{"compound": "MFM capacitor at V = 0 (film: Pca21 HfO₂ (001), both electrodes: TaC (111) with Ta termination)", "system": "monodomain film of 8 cation layers, rocksalt TaC electrodes strained to the film lattice, sharp interfaces, P relative to cubic fluorite", "method": "r²SCAN+rVV10", "remark": "not checked against measurements", "out-of-plane internal field E_int in the film (positive if parallel to the polarization) [MV/cm]": 4.7}
{"compound": "a shorted capacitor of tetragonal (P4mm) KNbO3 (001) between Fe(001) electrodes", "system": "17 cation planes thick, ending in NbO2, bcc Fe strained to fit the film, abrupt single-domain model", "method": "RPBE on r²SCAN+rVV10 geometries", "remark": "not checked against measurements; sensitive to the k-mesh; carriers spilled into the film in r2SCAN+rVV10, so barriers and fields reflect a pinned band edge, not the interface", "out-of-plane internal field E_int in the film (positive if parallel to the polarization) [MV/cm]": -2.1}
{"compound": "a shorted capacitor of polar (Pca21) Hf0.5Zr0.5O2 (001) between Ti-ended TiN(111) electrodes", "system": "8 cation planes thick, ordered alloy, rock-salt TiN strained to fit the film, abrupt single-domain model, polarization counted from cubic fluorite, with Al in place of the metal of the electrode's first plane at its top interface, polarized away from the top interface", "method": "RPBE on r²SCAN+rVV10 geometries", "remark": "not checked against measurements; the film became distorted at an interface", "out-of-plane internal field E_int in the film (positive if parallel to the polarization) [MV/cm]": -2.3}
{"compound": "shorted capacitor of polar (Pca21) Hf0.5Zr0.5O2 (001) on Ti-ended TiN(111) and under Nb-ended NbN(111)", "system": "8 cation planes thick, ordered alloy, rock-salt TiN and rock-salt NbN strained to fit the film, abrupt single-domain model, polarization counted from cubic fluorite, polarized toward the top interface", "method": "r²SCAN+rVV10", "remark": "not checked against measurements; an electrode reconstructed", "out-of-plane internal field E_int in the film (positive if parallel to the polarization) [MV/cm]": -3.1}
{"compound": "MFM capacitor at V = 0 (film: Pca21 HfO₂ (001), both electrodes: MoN (0001) with Mo termination)", "system": "8 cation monolayers, single-domain state, abrupt contacts to NiAs-type MoN strained onto the film, P defined relative to centrosymmetric cubic fluorite", "method": "RPBE on r²SCAN+rVV10 geometries", "remark": "not checked against measurements; the electrode is strained by up to 5.7%", "out-of-plane internal field E_int in the film (positive if parallel to the polarization) [MV/cm]": 3.6}
{"compound": "MFM capacitor at V = 0 (film: Pca21 Hf₀.₅Zr₀.₅O₂ (001), both electrodes: Mo (110))", "system": "8 cation planes thick, ordered alloy, bcc Mo strained to fit the film, abrupt single-domain model, polarization counted from cubic fluorite, with 1/6 O removed for each outermost cation at its top interface, polarized toward the top interface", "method": "RPBE on r²SCAN+rVV10 geometries", "remark": "not checked against measurements", "out-of-plane internal field E_int in the film (positive if parallel to the polarization) [MV/cm]": 0.3}
{"compound": "a shorted capacitor of tetragonal (P4mm) BaTiO3 (001) between Au(001) electrodes", "system": "17 cation planes thick, ending in TiO2, fcc Au strained to fit the film, abrupt single-domain model", "method": "PBEsol in Quantum ESPRESSO on r²SCAN+rVV10 geometries", "remark": "not checked against measurements; sensitive to the k-mesh; carriers spilled into the film in r2SCAN+rVV10, so barriers and fields reflect a pinned band edge, not the interface", "out-of-plane internal field E_int in the film (positive if parallel to the polarization) [MV/cm]": -0.4}
{"compound": "wurtzite ZnO(0001) slab between two RuAl(110) contacts held at equal potential", "system": "idealized single-domain stack with sharp interfaces, film of 8 cation planes, its in-plane lattice imposed on RuAl (CsCl prototype)", "method": "PBEsol on r²SCAN+rVV10 geometries", "remark": "not checked against measurements; the electrode is strained by up to 6.2%; an electrode reconstructed; carriers spilled into the film in r2SCAN+rVV10, so barriers and fields reflect a pinned band edge, not the interface", "out-of-plane internal field E_int in the film (positive if parallel to the polarization) [MV/cm]": 5.5}
{"compound": "a shorted capacitor of polar (Pca21) ZrO2 (001) between Mo(110) electrodes", "system": "8 cation planes thick, bcc Mo strained to fit the film, abrupt single-domain model, polarization counted from cubic fluorite, with 1/2 O removed for each outermost cation at its top interface, polarized away from the top interface", "method": "r²SCAN+rVV10", "remark": "not checked against measurements", "out-of-plane internal field E_int in the film (positive if parallel to the polarization) [MV/cm]": 0.4}
{"compound": "a shorted capacitor of polar (Pca21) Hf0.5Zr0.5O2 (001) between O-ended RuO2(100) electrodes", "system": "8 cation planes thick, ordered alloy, rutile RuO2 strained to fit the film, abrupt single-domain model, polarization counted from cubic fluorite, with 1/2 O removed and 1/2 N added for each outermost cation at its top interface, polarized away from the top interface", "method": "PBEsol on r²SCAN+rVV10 geometries", "remark": "not checked against measurements; an electrode reconstructed; sensitive to spin", "out-of-plane internal field E_int in the film (positive if parallel to the polarization) [MV/cm]": -5.0}
{"compound": "MFM capacitor at V = 0 (film: Pca21 Hf₀.₅Zr₀.₅O₂ (001), both electrodes: Rh (111))", "system": "8 cation layers thick, ordered alloy, fcc Rh strained to match the film, abrupt interfaces, single domain, polarization relative to cubic fluorite", "method": "TASK on r²SCAN+rVV10 geometries", "remark": "not checked against measurements; the electrode is strained by up to 5.4%", "out-of-plane internal field E_int in the film (positive if parallel to the polarization) [MV/cm]": 3.5}
{"compound": "MFM capacitor at V = 0 (film: Pca21 ZrO₂ (001), both electrodes: TiN (111) with Ti termination)", "system": "8 cation planes thick, rock-salt TiN strained to fit the film, abrupt single-domain model, polarization counted from cubic fluorite, with 1/2 O removed for each outermost cation at its top interface, polarized away from the top interface", "method": "r²SCAN+rVV10", "remark": "not checked against measurements", "out-of-plane internal field E_int in the film (positive if parallel to the polarization) [MV/cm]": -1.3}
{"compound": "a shorted capacitor of polar (Pca21) HfO2 (111) between Ag(111) electrodes", "system": "6 cation planes thick, fcc Ag strained to fit the film, abrupt single-domain model, polarization counted from cubic fluorite", "method": "PBEsol on r²SCAN+rVV10 geometries", "remark": "not checked against measurements; the electrode is strained by up to 7.0%; an electrode reconstructed", "out-of-plane internal field E_int in the film (positive if parallel to the polarization) [MV/cm]": -4.0}
{"compound": "MFM capacitor at V = 0 (film: Pca21 Hf₀.₅Zr₀.₅O₂ (001), both electrodes: W (110))", "system": "8 cation planes thick, ordered alloy, bcc W strained to fit the film, abrupt single-domain model, polarization counted from cubic fluorite, with Nb in place of all the outermost cations and 1/2 O added for each outermost cation at its top interface, polarized toward the top interface", "method": "r²SCAN+rVV10", "remark": "not checked against measurements", "out-of-plane internal field E_int in the film (positive if parallel to the polarization) [MV/cm]": 0.6}
{"compound": "a shorted capacitor of monoclinic (P21/c) Hf0.5Zr0.5O2 (001) between O-ended IrO2(100) electrodes", "system": "8 cation planes thick, ordered alloy, clamped to the polar phase's lattice, twofold axis a along the polar phase's long axis, rutile IrO2 strained to fit the film, abrupt single-domain model", "method": "RPBE on r²SCAN+rVV10 geometries", "remark": "not checked against measurements", "magnitude of E_⊥ in the film [MV/cm]": 1.3}
{"compound": "RuAl(110)/Pca2_1-Hf₀.₅Zr₀.₅O₂(001)/RuAl(110) heterostructure under short-circuit boundary conditions", "system": "8-cation-plane ordered film, CsCl-type RuAl strained to the film lattice, abrupt single-domain model, cubic fluorite as the zero of polarization, 1/2 H added for every outermost cation at the top interface, P directed away from it", "method": "PBEsol on r²SCAN+rVV10 geometries", "remark": "not checked against measurements", "out-of-plane internal field E_int in the film (positive if parallel to the polarization) [MV/cm]": 1.0}
{"compound": "short-circuited LaNiO₃(001)/ZrO₂(001)/LaNiO₃(001) capacitor with a polar Pca2_1 film and LaO-terminated electrodes", "system": "film thickness 8 cation planes, cubic perovskite LaNiO₃ matched to the film, single-domain model with abrupt interfaces, polarization counted from cubic fluorite", "method": "PBEsol in Quantum ESPRESSO on r²SCAN+rVV10 geometries", "remark": "not checked against measurements; the electrode is strained by up to 5.7%; an electrode reconstructed", "out-of-plane internal field E_int in the film (positive if parallel to the polarization) [MV/cm]": -1.9}
{"compound": "a shorted capacitor of tetragonal (P4mm) PbTiO3 (001) between VN(001) electrodes", "system": "16 cation planes thick, ending in TiO2 below and PbO above, rock-salt VN strained to fit the film, abrupt single-domain model, polarized toward the top interface", "method": "r²SCAN+rVV10", "remark": "not checked against measurements; the electrode is strained by up to 5.3%; sensitive to spin; carriers spilled into the film in r2SCAN+rVV10, so barriers and fields reflect a pinned band edge, not the interface", "out-of-plane internal field E_int in the film (positive if parallel to the polarization) [MV/cm]": -0.5}
{"compound": "short-circuited LaNiO₃(001)/HfO₂(001)/LaNiO₃(001) capacitor with a polar Pca2_1 film and LaO-terminated electrodes", "system": "film thickness 8 cation planes, cubic perovskite LaNiO₃ matched to the film, single-domain model with abrupt interfaces, polarization counted from cubic fluorite", "method": "r²SCAN+rVV10", "remark": "not checked against measurements; the electrode is strained by up to 6.6%; an electrode reconstructed", "out-of-plane internal field E_int in the film (positive if parallel to the polarization) [MV/cm]": -1.9}
{"compound": "metal-ferroelectric-metal stack of (001)-oriented Pca2_1 Hf₀.₅Zr₀.₅O₂ and Si-terminated CoSi₂(001) at zero bias", "system": "8 cation planes thick, ordered alloy, fluorite-type CoSi2 strained to fit the film, abrupt single-domain model, polarization counted from cubic fluorite, with 1/2 O removed for each outermost cation at its top interface, polarized toward the top interface", "method": "r²SCAN+rVV10", "remark": "not checked against measurements; the electrode is strained by up to 5.1%", "out-of-plane internal field E_int in the film (positive if parallel to the polarization) [MV/cm]": -1.1}
{"compound": "short-circuited Mo(110)/wurtzite Al₀.₆₇Sc₀.₃₃N(0001)/Mo(110) capacitor", "system": "8 cation planes thick, ordered alloy with zigzag chains of the rarer cation, bcc Mo strained to fit the film, abrupt single-domain model, with Al in place of the metal of the electrode's first plane at its top interface, polarized toward the top interface", "method": "TASK on r²SCAN+rVV10 geometries", "remark": "not checked against measurements; an electrode reconstructed", "out-of-plane internal field E_int in the film (positive if parallel to the polarization) [MV/cm]": 2.2}
{"compound": "short-circuited Ni(111)/wurtzite ZnO(0001)/Ni(111) capacitor", "system": "t_FE = 8 cation layers, Ni (FCC) strained to match the FE, single domain, abrupt metal/FE interfaces", "method": "PBEsol on r²SCAN+rVV10 geometries", "remark": "not checked against measurements; a band edge is near the Fermi level in r2SCAN+rVV10, so carriers may spill into the film", "out-of-plane internal field E_int in the film (positive if parallel to the polarization) [MV/cm]": 3.6}
{"compound": "short-circuited Pt(001)/BaTiO₃(001)/Pt(001) capacitor with a tetragonal P4mm film", "system": "17 cation planes, terminated by TiO₂, fcc Pt electrodes lattice-matched to the film by strain, abrupt single-domain supercell", "method": "PBEsol in Quantum ESPRESSO on r²SCAN+rVV10 geometries", "remark": "not checked against measurements; carriers spilled into the film in r2SCAN+rVV10, so barriers and fields reflect a pinned band edge, not the interface", "out-of-plane internal field E_int in the film (positive if parallel to the polarization) [MV/cm]": -1.6}
{"compound": "a shorted capacitor of wurtzite Al0.86Sc0.14N (0001) between N-ended VN(111) electrodes", "system": "8 cation planes thick, ordered alloy with zigzag chains of the rarer cation, rock-salt VN strained to fit the film, abrupt single-domain model", "method": "r²SCAN+rVV10", "remark": "not checked against measurements; an electrode reconstructed", "out-of-plane internal field E_int in the film (positive if parallel to the polarization) [MV/cm]": 1.0}